Simulation summary

| Crystal | Symmetry | Case | Theory | Remark | Result |
|---|---|---|---|---|---|
| complexation reaction [HfCl₃(H₂O)₄]⁺ + Cl⁻ → [HfCl₄(H₂O)₂] + 2 H₂O in water | - | - | ωB97M-V/SMD//B3LYP-D4 with 12 explicit outer waters plus a DLPNO-CCSD(T) correction found without them | the same calculation in ωB97M-V/SMD missed its lab check; the method's mean absolute error on like measurements is 2.3 log units | log10 of the binding constant at 25 °C -1.0 |
| germanium | - | Ga-vacancy complex, at the measured lattice, charge 0, spin 1/2, about Cs symmetry, nucleus: Ge with 4 Ge at 2.45 to 2.48 Å, 2.48 Å from the atom with the most spin, mean of 2 alike | hybrid DFT (HSE06) | sensitive to the k-mesh; rough, as it's sensitive to the k-mesh; the isotropic part lacks core polarization | isotropic ⁷³Ge hyperfine coupling a -8.54 MHz; axial ⁷³Ge hyperfine coupling b (A∥ = a + 2b) -2.46 MHz |
| bare hexagonal La2O3(0001) | - | F atom (in F5Mo; bonded to Mo; one of 2 alike) of reacted MoF6 (split into F5MoO (with O from the slab, on La) and F (on La)), coverage 0.83 per nm² | r2SCAN+rVV10 | other products may be lower | bond length F-Mo 1.83 Å; height above the adsorbate-free surface's top heavy atom 3.3 Å |
| reconstructed OH-terminated amorphous SiO₂ after addition of HF at 0.7 per nm² | - | recoil ejection of SiF(OH) from the surface, whole SiF(OH) group kicked along the outward surface normal, 2 Si–O bonds to the surface, group's Si atom 2.58 Å below the topmost atom, 1.45 nm² cell, 0 K | HSE06 on r2SCAN geometries | not checked against measurements; a learned potential made the glass | frozen-atom removal energy (to take neutral SiF(OH) far away with every atom frozen) 10.76 eV |
| adsorbate-free Al(111) surface | - | ordered monolayer of the thiol C6H6S (R-SH → RS* + ½ H2, R = phenyl), 3.63 molecules/nm², 1 per cell | rev-vdW-DF2 | not checked against measurements; a thicker slab binds a little more weakly | reaction energy per molecule (from the uncoated surface and the gas, negative if favourable) -1.44 eV; reaction energy per area (from the uncoated surface and the gas, negative if favourable) -5.2 eV/nm² |
| cuprite (red copper oxide) | - | substitutional Re on the Cu site, chemical potentials referenced to the elemental phases | hybrid DFT (HSE06) | a hybrid suits this metal reservoir poorly; not checked against measurements | formation energy with Fermi level in mid gap 3.27 eV; most stable charge with Fermi level in mid gap 1 e; formation energy with Fermi level at valence band top (charge +1) 2.25 eV; formation energy with Fermi level at valence band top (charge 0) 3.48 eV; formation energy with Fermi level at valence band top (charge -1) 5.35 eV |
| C on Se's site beside C on Se's site across the layer in free-standing monolayer 2H-WSe2 | - | - | hybrid DFT (HSE06) | such sites, shapes and spins missed their lab check | net spin moment (charge +1) 1 μB; net spin moment (charge 0) 0.0 μB; net spin moment (charge -1) 1 μB; net spin moment (charge -2) 0.0 μB |
| atomic H adsorbed on Ni/Si-terminated NiSi(111) precovered with 8.6 CO per nm² | - | 1.16 nm² cell | RPBE//rev-vdW-DF2 | the same calculation in rev-vdW-DF2 missed its lab check on clean surfaces; the surface itself rearranges | formation energy (against H2(g)) -0.44 eV; change in adsorption energy from the clean surface (positive if weaker) 0.09 eV |
| a-GaZnO (Ga:Zn = 2:1) | - | Zn atom (bonded to 4 O; 3.28 Å from the defect) at an O vacancy (charge +2; the missing O was bonded to 2 Ga and 1 Zn; nearest metals Zn at 1.8 Å, Ga at 2.1 Å, Ga at 2.6 Å, Zn at 3.0 Å and Ga at 3.3 Å) | HSE06 on r2SCAN geometries | such values missed their lab check; a learned potential made the glass | quadrupole coupling C_Q of ⁶⁷Zn 9.4 MHz |
| reaction CH₃CH(CH₃)NC(CH₃)NC(CH₃)CH₃* → CH₃CH(CH₃)NC(CH₃)N* + CH₃CCH₃* on Al/Cu-terminated θ-CuAl₂(101) | - | - | r2SCAN+rVV10//rev-vdW-DF2 | not checked against measurements | reaction energy (each species adsorbed separately) -0.16 eV |
| pristine (110) face of RuO₂ | - | ordered monolayer of the amine C6H7N (R-NH2 → RNH2*, R = phenyl), 2.55 molecules/nm², 1 per cell | rev-vdW-DF2 | r2SCAN+rVV10's magnetism here may be an artefact; without spin, though the layer may be magnetic | mean number of bonds to the surface 1 per molecule; bond length from the molecule's N to the surface's Ru 2.17 Å |
| BiSbTe₃ | P2/m | As interstitial defect, ordered alloy, at the chemical-potential limit that minimizes the defect formation energy, μ_As = 0 eV referenced to the element | r2SCAN+rVV10 with HSE06 band edges | an unsure finite-size correction; a lower state may be missing; not checked against measurements | formation energy with Fermi level in mid gap 1.80 eV |